Simulation summary

HSE06 with spin-orbit coupling gives PtTe5 in P2/m, no. 10 a calculated band gap of 0.0 eV. a search for hops corrected in HSE06 (with a learned potential, which alone relaxed some or all structures) gives Sm3GaO6 in Cmc2_1, no. 36 a migration barrier for interstitial Cu along the easiest path, by HSE06 of 0.554 eV. r2SCAN predicts that Li2Cu3Si in R-3m, no. 166 has a density of 4.88 g/cm³, an energy above competing phases of -7 meV/atom, a cohesive energy of 3.45 eV/atom and a states at Fermi level of 0.36 per eV per atom. r2SCAN predicts that the (104) surface of MnFe3Al4 in P4/mmm has an adsorption energy of whole H2O in r2SCAN of -0.37 eV. r2SCAN predicts that the (100) surface plane of Sr4Ru3O10 in Cmce, no. 64 has a surface energy of 0.7 J/m². RPBE predicts that the (100) surface plane of rocksalt LaP has an adsorption energy of N by RPBE of 0.91 eV. r2SCAN gives Hf24ZnGe16 in P4/m, no. 83 (no spin) a volume of 19 Å³ per atom. r²SCAN+rVV10 gives the (211) surface of PrSn3 in Pm-3m a work function of 3.8 eV. r2SCAN gives Ag2AlBO4 in I-4 a density of 6.07 g/cm³, an energy above competing phases of 71 meV/atom and a cohesive energy of 5.22 eV/atom. the study of a defect (r²SCAN+rVV10, against HSE06's band edges, with one trapped carrier's self-interaction removed) predicts that interstitial K in cinnabar (HgS) in P3221 has a defect's formation energy in mid-gap, under the growth that favours it of 1.58 eV and an interstitial's formation energy in mid-gap, from its element of -0.60 eV. LDA predicts that Ga2Sb2Te5 in P-3m1 has a density of 6.82 g/cm³, an energy above competing phases of 74 meV/atom and a states at Fermi level of 0.37 per eV per atom. r²SCAN+U gives Li4Ni3Ti3Sb2O16 in P1, no. 1 (elements: metals) an energy of the cheapest swap of two unlike atoms of -0.04 eV. r²SCAN+rVV10 predicts that UIrSn in P-62m, no. 189 has a largest atomic moment of 2.23 μB, a magnetisation of 0.00 T, a size of the spin polarisation at Fermi level of 0.00 % and a lead of parallel spins over the best other order of -6 meV per magnetic atom. HSE06 with spin-orbit coupling where it matters, at 300 K gives IrP3O9 in P-1, no. 2 a density-of-states mass of the electrons in HSE06 of 2.78 mₑ. r2SCAN gives ScTaO4 in C2/m, no. 12 a volume of 14 Å³ per atom. r²SCAN+rVV10 predicts that Y2CuGe in Amm2 has a shear modulus of 51 GPa and a Young's modulus of 126 GPa. r²SCAN with independent particles and HSE06's gap, at long wavelengths predicts that SrCu2GeS4 in P3_221, no. 154 (gap: HSE06, wavelength: 589, thickness: 500) has a long-wave refractive index by independent particles of 2.48 and a long-wave birefringence by independent particles of 0.001. r2SCAN predicts that the (111) surface plane of Ta4BeB3 in Pmm2, no. 25 has a surface energy of 3.4 J/m². r²SCAN+U gives SrV2O5 in Pmmn, no. 59 a shear modulus of 46 GPa and a Young's modulus of 113 GPa. HSE06 gives SmMoO4Cl in C2/m, no. 12 (remark: 4f levels left out) a calculated band gap of 4.0 eV. r²SCAN+rVV10 predicts that the (13-2) surface plane of Ta2VS6 in Cm, no. 8 has a surface energy of 0.8 J/m². r²SCAN+rVV10 gives Y2SbSe in R-3m, no. 166 a net moment of 0.0 μB per atom. r2SCAN predicts that the (102) surface of Mg2TeS in I-42d has a surface energy of 0.5 J/m². r2SCAN gives HfTiO4 in P2_12_12, no. 18 a shear modulus of 90 GPa and a Young's modulus of 238 GPa.